DFT results

hcp elemental lithium(0001) (film thickness 5.0 Å) was studied in GGA-PBEsol, where its work function φ equals 3.45 eV. Experimentally, Li (bcc, Im-3m) has a work function of 2.9 eV (polycrystal, field emission).
Within GGA-PBEsol, hexagonal Al₆LaY(11-20) in P-6m2 (film thickness 12.9 Å) is found to have a work function φ of 3.68 eV.
Within rSCAN, a sheet of C (remark: doubtful) is found to have a work function φ of 4.34 eV.
tetragonal FePdSi₂Zr(100) in I-4m2 (film thickness 3.9 Å) was studied in GGA-PBE (remark: doubtful), where its work function φ equals 4.52 eV.
trigonal Co₂NiSi₆(11-20) in P-3m1 (film thickness 7.6 Å) was studied in GGA-PBE, where its work function φ equals 4.97 eV.
Within GGA-PBEsol, a Ge_Cr (q = 0) center in a sheet of Cr₂GeSe₆Si (cell size N_atoms = 30) is found to have a work function φ of 5.02 eV.
A 2D sheet of monoclinic PdS₂Se₄Ta₂ in Cm (1-layer slab) was studied in PBE+D3(BJ) (remark: doubtful), where its work function φ equals 5.34 eV.
tetragonal AgCsF₃(100) in I4/mcm (film thickness 9.5 Å) was studied in GGA-PBEsol, where its work function φ equals 6.25 eV.